First-principles data

| formula | case | method | result |
|---|---|---|---|
| SiHMe3 adsorbed on Si(100)-(2×1), with one H on each dimer atom | coverage 0.85 per nm², intact | r2SCAN+rVV10 | Q_Bader(adsorbate), net -0.01 e; adsorbate-induced shift of the vacuum level -0.18 eV |
| CH₂OH on the (111) surface of iridium precovered with 13.6 fluorine atoms per nm² | lateral cell area: 1.03 nm² | rev-vdW-DF2 | adsorbate net charge from Bader charge analysis 0.24 e; adsorption-induced work function change -0.64 eV; harmonic ν_max of the adsorbate 3282 cm^-1 |